Computed values

YScIr(010) surface [Pnma], 12.7 Å thick / r2SCAN+SOC / vacuum work function 3.21 eV
Y<sub>2</sub>Ir<sub>3</sub>Ga [R-3m], neutral Ga monovacancy, vs. pure elements, 24 atoms/cell / r2SCAN-L (remark: doubtful: it includes the strain energy of another functional's geometry) / formation energy 2.66 eV
Cu<sub>8</sub>In<sub>3</sub>Sn [P3m1], neutral Cu monovacancy (site 3 of 4), 36-atom simulation cell / r2SCAN+D3(BJ)-ATM / N(E) within ~0.4 eV of E<sub>F</sub> 0.258 states/eV per atom
Y<sub>8</sub>GeP<sub>3</sub>Te<sub>4</sub> [R-3m], substitutional Br on the Te site (site 1 of 2), 1 of 8 replaced / r2SCAN / substitution energy 0.32 eV